Calculated properties

crystal	case	method	remark	result
amorphous SiO2 with 4.1 OH per nm²	band of the Si-O stretch of OH bonded to Si (mixed with the motion of the slab's own bonds; the higher in wavenumber of 2 such; one mode per cell) at the reacting site before the step O-H* + SiCl4 → O-SiCl3* + HCl, 1.5 nm² cell	r2SCAN+rVV10	one small patch, and a learned potential made the glass	mean length of the stretching bonds 1.620 Å; Cartesian force constant between the bond's two atoms (along the bond) 28.6 eV/Å²; share of the named motion in the band 66 %
Si(100)-(2×1) surface made up of H–Si–Si–OH dimers with all OH groups on one side of the row	band of the Si-H stretch of SiH bonded to three Si (4 modes per cell), 1.2 nm² cell	rev-vdW-DF2	-	mean length of the stretching bonds 1.507 Å
Ru(0001), with a quarter layer of O in hcp hollows (2×2)	band of the antisymmetric Ru-O stretch of O bonded to three Ru (8 modes per cell), 1.0 nm² cell	rev-vdW-DF2	-	mean length of the stretching bonds 2.010 Å
fluorinated monoclinic HfO2(-111), with 18.3 F per nm²	band of the antisymmetric Hf-F stretch of F bonded to three Hf (mixed with the Hf-F stretch of F bonded to two Hf; 3 modes per cell), 1.3 nm² cell	GGA-PBEsol	-	mean length of the stretching bonds 2.178 Å